First-principles data

1. In-Zn-O in the amorphous phase (In:Zn at. ratio 1:1), O atom (bonded to 3 In; 3.61 Å from the defect) at an O vacancy (charge +2; the missing O was bonded to 4 In; nearest metals In at 2.3 Å, In at 2.3 Å, In at 2.3 Å, In at 2.5 Å and In at 3.3 Å): HSE06 on r2SCAN geometries (remark: such values missed their lab check; a learned potential made the glass; the structure isn't a minimum in HSE06; includes a lasting rearrangement of the glass) nuclear quadrupole coupling constant C_Q of ¹⁷O 4.35 MHz
2. a-InGaZnO₄ (low density, 5.53 g/cc), O atom (bonded to 1 In and 2 Ga at 1.84 to 2.23 Å), defect-free, quenched sample 4: HSE06 on r2SCAN geometries (remark: such values missed their lab check; a learned potential made the glass; the sign means little, as η is near 1) nuclear quadrupole coupling constant C_Q of ¹⁷O 5.31 MHz
3. amorphous phase of In-Ga-Zn-O with 3:1:2 cation stoichiometry, O atom (bonded to 1 In, 1 Ga and 1 Zn; 3.88 Å from the defect) at interstitial H (charge -1; as a hydroxyl; nearest metals In at 2.4 Å, In at 2.5 Å, Ga at 2.6 Å, Zn at 2.7 Å and Zn at 2.8 Å): r2SCAN (remark: such values missed their lab check; a learned potential made the glass; metals trap two of the electrons, and in HSE06 such forms are almost never as stable as charge +1) nuclear quadrupole coupling constant C_Q of ¹⁷O 4.63 MHz, quadrupole asymmetry parameter η 0.14
4. amorphous phase of In-Ga-Zn-O with 1:2:1 cation stoichiometry, O atom (bonded to 2 In and 1 Ga; 3.93 Å from the defect) at interstitial H (charge -1; as a hydroxyl; nearest metals Zn at 2.3 Å, Zn at 2.4 Å, Ga at 2.5 Å, In at 2.7 Å and In at 3.0 Å): LAK on r2SCAN geometries (remark: such values missed their lab check; a learned potential made the glass; metals trap two of the electrons, and in HSE06 such forms are almost never as stable as charge +1; the sign means little, as η is near 1) nuclear quadrupole coupling constant C_Q of ¹⁷O 4.03 MHz
5. In-Ga-O in the amorphous phase (In:Ga at. ratio 3:1), O atom (bonded to 4 In; 3.86 Å from the defect) at an O vacancy holding one H (charge -1; as H on metal; the missing O was bonded to 1 In and 2 Ga; nearest metals Ga at 1.8 Å, In at 2.0 Å, Ga at 2.7 Å, Ga at 3.0 Å and Ga at 3.5 Å): LAK on r2SCAN geometries (remark: such values missed their lab check; a learned potential made the glass; it may ionize in a larger cell; metals trap two of the electrons, and in HSE06 such forms are almost never as stable as charge +1; the sign means little, as η is near 1) nuclear quadrupole coupling constant C_Q of ¹⁷O 1.12 MHz
6. amorphous In-Ga-Zn oxide (In:Ga:Zn = 1:1:4), O atom (bonded to 1 In and 3 Zn; 3.50 Å from the defect) at an O vacancy (charge 0; the missing O was bonded to 4 Zn; nearest metals Zn at 1.7 Å, Zn at 1.8 Å, Zn at 2.0 Å, Zn at 2.1 Å and Zn at 2.8 Å): LAK on r2SCAN geometries (remark: such values missed their lab check; a learned potential made the glass) nuclear quadrupole coupling constant C_Q of ¹⁷O -3.12 MHz
7. amorphous phase of In-Ga-Zn-O with 2:2:1 cation stoichiometry, O atom (bonded to 1 In, 2 Ga and 1 Zn; 3.89 Å from the defect) at interstitial H (charge -1; as a hydroxyl; nearest metals Zn at 2.5 Å, In at 2.7 Å, In at 2.8 Å, Ga at 2.9 Å and Zn at 2.9 Å): LAK on r2SCAN geometries (remark: such values missed their lab check; a learned potential made the glass; it may ionize in a larger cell; metals trap two of the electrons, and in HSE06 such forms are almost never as stable as charge +1; includes a lasting rearrangement of the glass) nuclear quadrupole coupling constant C_Q of ¹⁷O -1.50 MHz
8. amorphous phase of In-Ga-Zn-O with 1:3:2 cation stoichiometry, O atom (bonded to 1 In and 2 Ga; 3.07 Å from the defect) at interstitial H (charge -1; as a hydroxyl; nearest metals Ga at 2.4 Å, In at 2.7 Å, In at 2.8 Å, Ga at 3.1 Å and Zn at 3.4 Å): LAK on r2SCAN geometries (remark: such values missed their lab check; a learned potential made the glass; metals trap two of the electrons, and in HSE06 such forms are almost never as stable as charge +1) nuclear quadrupole coupling constant C_Q of ¹⁷O 5.02 MHz
9. amorphous In-Ga-Zn oxide (In:Ga:Zn = 2:3:1), O atom (bonded to 2 In and 2 Ga; to 2 In and 1 Ga without the defect; 3.32 Å from the defect) at an O vacancy holding one H (charge -1; as H on metal; the missing O was bonded to 2 In, 1 Ga and 1 Zn; nearest metals In at 1.5 Å, In at 1.8 Å, In at 2.6 Å, In at 2.8 Å and Ga at 3.4 Å): LAK on r2SCAN geometries (remark: such values missed their lab check; a learned potential made the glass; metals trap two of the electrons, and in HSE06 such forms are almost never as stable as charge +1) nuclear quadrupole coupling constant C_Q of ¹⁷O -3.36 MHz
10. amorphous Ga-Zn oxide (Ga:Zn = 1:1), O atom (bonded to 3 Ga; 3.08 Å from the defect) at an O vacancy holding two H (charge 0; as two H on metals; the missing O was bonded to 2 Ga and 1 Zn; nearest metals Ga at 1.8 Å, Zn at 1.9 Å, Ga at 2.2 Å, Zn at 3.2 Å and Ga at 3.2 Å): LAK on r2SCAN geometries (remark: such values missed their lab check; a learned potential made the glass) nuclear quadrupole coupling constant C_Q of ¹⁷O 5.27 MHz
11. amorphous phase of In-Ga-Zn-O with 2:1:1 cation stoichiometry, O atom (neighbours Ga at 1.88 Å (which has 4 O), In at 2.12 Å (5 O), In at 2.27 Å (6 O), In at 2.51 Å (5 O); 2.84 Å from the defect) at an O vacancy holding one H (charge +1; as H on metal; the missing O was bonded to 3 In and 1 Ga; nearest metals In at 2.0 Å, Ga at 2.0 Å, In at 2.7 Å, In at 3.3 Å and Ga at 3.6 Å): LAK on r2SCAN geometries (remark: such values missed their lab check; a learned potential made the glass) nuclear quadrupole coupling constant C_Q of ¹⁷O -1.52 MHz, quadrupole asymmetry parameter η 0.68
12. amorphous In-Ga-Zn oxide (In:Ga:Zn = 5:1:6), O atom (bonded to 1 In and 3 Zn; 2.82 Å from the defect) at interstitial H (charge -1; as a hydroxyl; nearest metals Zn at 2.1 Å, In at 2.4 Å, Zn at 2.5 Å, Zn at 2.6 Å and Zn at 2.9 Å): r2SCAN (remark: such values missed their lab check; a learned potential made the glass; the structure isn't a minimum in HSE06; it may ionize in a larger cell; metals trap two of the electrons, and in HSE06 such forms are almost never as stable as charge +1; includes a lasting rearrangement of the glass) nuclear quadrupole coupling constant C_Q of ¹⁷O 2.65 MHz, quadrupole asymmetry parameter η 0.43
13. In-Ga-O in the amorphous phase (In:Ga at. ratio 1:5), O atom (bonded to 3 Ga; 3.69 Å from the defect) at interstitial H (charge +1; as a hydroxyl; nearest metals Ga at 2.3 Å, Ga at 2.4 Å, Ga at 2.5 Å, Ga at 2.8 Å and Ga at 3.4 Å): LAK on r2SCAN geometries (remark: such values missed their lab check; a learned potential made the glass; includes a lasting rearrangement of the glass) nuclear quadrupole coupling constant C_Q of ¹⁷O 5.68 MHz
14. amorphous phase of In-Ga-Zn-O with 3:1:1 cation stoichiometry, O atom (bonded to 1 In and 2 Ga; 3.64 Å from the defect) at interstitial H (charge +1; as a hydroxyl; nearest metals In at 2.6 Å, Zn at 2.7 Å, In at 2.7 Å, Ga at 2.7 Å and In at 2.8 Å): HSE06 on r2SCAN geometries (remark: such values missed their lab check; a learned potential made the glass) nuclear quadrupole coupling constant C_Q of ¹⁷O 6.34 MHz
15. Ga-Zn-O in the amorphous phase (Ga:Zn at. ratio 1:2), O atom (neighbours Ga at 1.82 Å (which has 4 O), Zn at 2.00 Å (4 O), Zn at 2.09 Å (5 O), Ga at 2.14 Å (5 O); 3.15 Å from the defect) at an O vacancy holding two H (charge 0; as two H on metals; the missing O was bonded to 2 Ga and 1 Zn; nearest metals Ga at 1.8 Å, Zn at 2.0 Å, Zn at 2.5 Å, Zn at 2.6 Å and Zn at 3.5 Å): LAK on r2SCAN geometries (remark: such values missed their lab check; a learned potential made the glass; includes a lasting rearrangement of the glass) nuclear quadrupole coupling constant C_Q of ¹⁷O -2.84 MHz, quadrupole asymmetry parameter η 0.20
16. In-Ga-O in the amorphous phase (In:Ga at. ratio 2:1), O atom (bonded to 4 In; to 5 In without the defect; 2.76 Å from the defect) at an O vacancy holding two H (charge +2; as one H on metal and a hydroxyl; the missing O was bonded to 4 In; nearest metals In at 2.1 Å, In at 2.2 Å, In at 2.3 Å, In at 2.6 Å and In at 3.6 Å): r2SCAN (remark: such values missed their lab check; a learned potential made the glass) nuclear quadrupole coupling constant C_Q of ¹⁷O -2.32 MHz, quadrupole asymmetry parameter η 0.18
17. amorphous phase of In-Ga-Zn-O with 2:1:2 cation stoichiometry, O atom (bonded to 3 Zn; 2.75 Å from the defect) at interstitial H (charge +1; as a hydroxyl; nearest metals In at 2.6 Å, In at 2.7 Å, Zn at 2.7 Å, Zn at 2.8 Å and Zn at 3.0 Å): LAK on r2SCAN geometries (remark: such values missed their lab check; a learned potential made the glass) nuclear quadrupole coupling constant C_Q of ¹⁷O 2.67 MHz
18. In-Zn-O in the amorphous phase (In:Zn at. ratio 2:1), O atom (bonded to 1 In and 3 Zn; 3.61 Å from the defect) at an O vacancy holding two H (charge +2; as one H on metal and a hydroxyl; the missing O was bonded to 2 In and 2 Zn; nearest metals In at 2.0 Å, Zn at 2.1 Å, In at 2.7 Å, Zn at 3.3 Å and Zn at 3.4 Å): LAK on r2SCAN geometries (remark: such values missed their lab check; a learned potential made the glass) nuclear quadrupole coupling constant C_Q of ¹⁷O 2.43 MHz
19. amorphous In-Ga-Zn oxide (In:Ga:Zn = 1:4:1), O atom (bonded to 1 In and 2 Ga; 2.71 Å from the defect) at interstitial H (charge -1; as H on metal; nearest metals Ga at 1.6 Å, Zn at 2.5 Å, Ga at 2.7 Å, In at 2.9 Å and In at 3.3 Å): LAK on r2SCAN geometries (remark: such values missed their lab check; a learned potential made the glass; usually not the lowest form at this charge) nuclear quadrupole coupling constant C_Q of ¹⁷O 5.49 MHz
20. amorphous In-Ga oxide (In:Ga = 1:1), O atom (bonded to 1 In and 2 Ga; to 1 In and 3 Ga without the defect; 2.02 Å from the defect) at an O vacancy (charge +2; the missing O was bonded to 1 In and 2 Ga; nearest metals Ga at 1.9 Å, In at 2.5 Å, Ga at 2.7 Å, In at 3.4 Å and Ga at 3.5 Å): r2SCAN (remark: such values missed their lab check; a learned potential made the glass; includes a lasting rearrangement of the glass) nuclear quadrupole coupling constant C_Q of ¹⁷O 4.09 MHz, quadrupole asymmetry parameter η 0.56
21. amorphous-phase Ga₂O₃, O atom (bonded to 3 Ga at 1.82 to 1.99 Å), defect-free, quenched sample 2: r2SCAN with semicore states (remark: such values missed their lab check; a learned potential made the glass) nuclear quadrupole coupling constant C_Q of ¹⁷O 5.07 MHz
22. amorphous phase of In-Ga-Zn-O with 10:1:1 cation stoichiometry, O atom (bonded to 3 In; 1.92 Å from the defect) at interstitial H (charge -1; as a hydroxyl; nearest metals Ga at 2.4 Å, In at 2.8 Å, In at 3.0 Å, In at 3.1 Å and In at 3.1 Å): HSE06 on r2SCAN geometries (remark: such values missed their lab check; a learned potential made the glass; metals trap two of the electrons, and in HSE06 such forms are almost never as stable as charge +1; includes a lasting rearrangement of the glass) nuclear quadrupole coupling constant C_Q of ¹⁷O 3.91 MHz
23. amorphous In2O3, O atom (bonded to 4 In at 2.07 to 2.33 Å), defect-free, quenched sample 1: r2SCAN with semicore states (remark: such values missed their lab check; a learned potential made the glass) nuclear quadrupole coupling constant C_Q of ¹⁷O -2.03 MHz